[ωB97M-V//ωB97X-D3(BJ)] the gas-phase dissociation GaBr3(py) → GaBr3 + pyridine, py: pyridine (remark: not checked against measurements): bond dissociation energy at 0 K = 1.40 eV
[B2GP-PLYP-D3(BJ)//ωB97X-D3(BJ)] CF2ClCF2Cl → CF2ClCF2 + Cl (gas phase), parent molecule: 1,2-dichlorotetrafluoroethane (remark: not checked against measurements): bond dissociation energy at 0 K = 3.45 eV
[ωB97M-V//ωB97X-D3(BJ)] gas-phase dissociation ZnEt(SiMe3) → ZnEt + SiMe3 (remark: not checked against measurements): bond dissociation energy at 0 K = 2.90 eV
[B2GP-PLYP-D3(BJ)//ωB97X-D3(BJ)] SF2 → SF + F (gas phase) (remark: not checked against measurements): bond dissociation energy at 0 K = 3.70 eV